DFT results

With DFT-PBEsol, we obtain for AlMnRh2 [Fm-3m, cubic] a ħω_p for each spin channel of 2.4 eV, a density of states at the Fermi level per spin of 0.29 per eV per atom, a λ_ep in each spin channel of 0.21 and a λ_tr (each spin) of 0.23.